Computed values

DFT (LDA) gives Al2In2PSb3 in #156 a ΔHf of -0.12 eV atom⁻¹.
DFT-HSE06 gives Ta2NbC2 in C2/c (remark: doubtful: it includes the strain energy of another functional's geometry) a ΔHf of -0.73 eV atom⁻¹.
PET-OMAD-S (machine-learned potential) predicts that AuCHf2 in #160 has a ΔHf of -0.77 eV atom⁻¹.
DFT-r2SCAN predicts that MgPt6Ga in P4/mmm has a ΔHf of -0.54 eV atom⁻¹.
DFT-PBEsol predicts that NiP2 in P21/c has a ΔHf of -0.37 eV atom⁻¹. As measured, NiP2 (C2/c) has a formation enthalpy of -129.3 kJ/mol (298 K, relative to white phosphorus).
r2SCAN+D4 predicts that KBaBi in F-43m has a ΔHf of -0.86 eV atom⁻¹.
vdW-DF-cx predicts that MgMn2O3 in Immm (remark: not the ground state; doubtful: it includes the strain energy of another functional's geometry) has a ΔHf of -1.81 eV atom⁻¹.
SCAN gives Be2BiPb2Sb3 in #5 (remark: doubtful: it includes the strain energy of another functional's geometry) a ΔHf of 0.11 eV atom⁻¹.
DFT (LDA) gives Al7Ba2Zn in #115 a ΔHf of -0.27 eV atom⁻¹.
vdW-DF-C09 gives Hf2Lu2O5Se2 in #139 (remark: doubtful: it includes the strain energy of another functional's geometry) a ΔHf of -3.18 eV atom⁻¹.
PET-OMAD-S (machine-learned potential) gives AgCuZn2 in P4/mmm a ΔHf of -0.09 eV atom⁻¹.
DFT-HSE06 predicts that AgAu2Al in P63/mmc has a ΔHf of -0.19 eV atom⁻¹.
DFT-HSE06 predicts that Cd5HgSe4Te2 in #156 has a ΔHf of -0.62 eV atom⁻¹.
SevenNet-0 (machine-learned potential) predicts that AsCu2LiS4 in #121 has a ΔHf of -0.41 eV atom⁻¹.
DFT-r2SCAN predicts that NiSiV in #194 has a ΔHf of -0.50 eV atom⁻¹.
DFT-r2SCAN gives AuPdSn in #129 a ΔHf of -0.30 eV atom⁻¹.